At the DFT-PBE level, Ni2SeS (11-20) (P-6m2) (5.4 Å film) shows an electron work function of 5.0 eV.

According to DFT-r2SCAN, MoGaAs (100) (I4mm) (4.9 Å film) has an electron work function of 4.7 eV.

According to WC, Sn3Ge (001) (C2/c) (6.0 Å film) has an electron work function of 4.3 eV.

According to DFT-r2SCAN, a (0001) film of CoNi2 (about 12 Å thick ({111} on the underlying cubic axes)) has an electron work function of 4.7 eV.

According to DFT-PBE, omega-phase Ti (10-10) (6.6 Å film) has an electron work function of 3.6 eV. In experiments on Ti (P63/mmc), the work function is 4.33 eV (approximate).

According to DFT-PBE, FeYAsS (100) (P4/nmm) (6.7 Å film) has an electron work function of 4.7 eV.

According to DFT-PBE, VGeSn (010) (Fdd2) (11.2 Å film) has an electron work function of 4.2 eV.

According to DFT-PBEsol, HfTa2Si6 (001) (C222) (19.9 Å film) has an electron work function of 4.3 eV.

According to DFT-PBE, the (010) surface of WTa3O8 (Cmmm) (3.5 Å film) has an electron work function of 5.1 eV.

At the DFT-PBEsol level, Fe (001) (Fm-3m) (20.5 Å film) (remark: doubtful) shows an electron work function of 5.1 eV. As measured, Fe (Im-3m) has a work function of 4.4 eV ((001) face, approximate value).

According to DFT-PBE, the (001) surface of TaB (Fm-3m) (9.2 Å film) has an electron work function of 4.8 eV. In the lab, TaB (Cmcm) shows a work function of 2.89 eV.

At the DFT-PBEsol level, PbCdTe2 (11-20) (R-3m) (6.6 Å film) shows an electron work function of 4.2 eV.

According to DFT-PBEsol, a Sb-on-Se substitution (site 6 of 7) in a sheet of Pt4Se7Te (14.3% Sb) (remark: doubtful) has an electron work function of 5.3 eV.

At the DFT-PBEsol level, TiTa (010) (Cmmm) (13.7 Å film) shows an electron work function of 4.7 eV.

At the WC level, Si2CGe (11-20) (R3m) (5.2 Å film) shows an electron work function of 4.8 eV.

At the DFT-r2SCAN level, SnGe (001) (Pmma) (18.8 Å film, hydrogen-capped) shows an electron work function of 4.6 eV.